First-principles data

Task: estimate the RPBE result for NaNi34Zn23GaGe5(100) surface (space group Amm2, no. 38) (remark: on the NaNi4ZnGaGe side of (100), C next to Ni, O to Ga, Na and Ni).
Answer: RPBE dissociative adsorption energy of CO2 (adjacent fragments) -0.22 eV

Q: What does RPBE give for MnPd2(013) surface (space group Pnma, no. 62) (remark: on (013), nearest to Mn and Pd)?
A: The RPBE dissociative adsorption energy of CO2 (adjacent fragments) is -0.61 eV.

Q: What does RPBE give for Cu31Zn6Ga14(11-20) surface (space group R3m, no. 160) (remark: on the Cu9Zn2Ga4 side of (11−20), C next to Cu, O to Cu, Ga and Zn)?
A: The RPBE dissociative adsorption energy of CO2 (adjacent fragments) is 0.66 eV.